{"formula": "CrFe3Co4", "sg": "R-3m", "xc": "r2SCAN", "shear modulus of elasticity [GPa]": 129, "Young's modulus of elasticity [GPa]": 321}
{"formula": "Hf2Zr2TiC3N2", "sg": "P-6m2", "xc": "r2SCAN", "volume [Å3/atom]": 12.0}
{"formula": "Ti3P-type Nb3Si", "sg": "P42/n", "case": "interstitial O", "xc": "r2SCAN", "binding energy for single-O insertion [eV]": 2.92, "ΔV on adding one O atom [Å³]": 7.2, "change in total cell magnetisation on addition of one oxygen atom [μ_B]": 0.00}
{"formula": "AuIn17Sb6S36", "sg": "Pm", "xc": "HSEsol", "volume [Å3/atom]": 23.1}
{"formula": "B1 ScS", "xc": "r2SCAN+rVV10", "DOS at the Fermi level [per eV per atom]": 0.503}
{"formula": "Cs8Hf2Zr2Ti11GeO35Te", "sg": "P1", "xc": "r2SCANh", "theoretical smallest direct band-gap energy E_g,dir [eV]": 3.30, "ρ_calc [g cm⁻³]": 4.43, "energy above the lowest-energy combination of other phases [meV atom⁻¹]": 42}
{"formula": "LuScZrWRu4", "sg": "R3m", "xc": "r2SCAN", "total magnetic moment per atom [Bohr magnetons per atom]": 0.00}
{"formula": "TiSi2O6", "sg": "C2", "xc": "the study of doping limits (r2SCAN, against HSE06's band edges)", "n-type Fermi-level limit below E_C [eV]": -0.33}
{"formula": "zinc-blende MgTe", "case": "H in an interstitial position (H_i)", "xc": "the study of a defect (r2SCAN, against HSE06's band edges)", "mid-gap defect formation energy in the most favourable chemical-potential limit [eV]": 2.01}
{"formula": "AlSiCN", "sg": "P3m1", "xc": "r2SCAN+rVV10", "ΔE_f [eV atom⁻¹]": -0.96}
{"formula": "Mg3ZnO4", "sg": "P63/mmc", "xc": "HSE06", "theoretical VBM–CBM gap [eV]": 3.90}
{"formula": "AgCuSn5Te7(12-1) slab", "sg": "P1", "xc": "the study of adsorption in HSE06+D4 (starting from r2SCAN's structures)", "hydrogen adsorption energy E_ads at the HSE06-D4 level [eV]": 0.04}
{"formula": "CoNiBeSi", "sg": "F-43m", "case": "temperature: 1600", "xc": "PET-OMat", "thermal expansion anisotropy (α_max − α_min along the cell axes) from 300 K to 1600 K in MD with a universal potential [ppm/K]": 0.0}
{"formula": "ZnNiO3", "sg": "R-3", "xc": "r2SCAN+rVV10", "volume [Å3/atom]": 9.3}
{"formula": "AlTi15O32", "sg": "Cmmm", "xc": "r2SCAN", "volume [Å3/atom]": 10.3}
{"formula": "Hf5Tl2B8", "sg": "P-3m1", "xc": "r2SCAN", "total magnetic moment per atom [Bohr magnetons per atom]": 0.00}